PdCoNiAuIn6 (space group Pm, No. 6), +1.5% biaxial strain in the (001) plane by DFT-PBEsol (remark: doubtful) -> elastic strain energy 4.445 meV atom⁻¹